{"formula": "amorphous InGaZnO4 of low density (5.53 g/cm³)", "case": "Ga atom (with a share of the trapped electrons; neighbours O at 1.87, 1.87 and 1.93 Å; nearest metal In at 2.59 Å; 1.82 Å from the defect) at an O vacancy (charge 0; the missing O was bonded to 3 In and 1 Ga; nearest metals In at 1.5 Å, Ga at 1.8 Å, In at 2.6 Å, In at 2.7 Å and Ga at 3.2 Å)", "xc": "r2SCAN", "remark": "a learned potential made the glass; includes a lasting rearrangement of the glass", "gain of s electrons in the atom's sphere (relative to the same atom without the defect)": 0.10}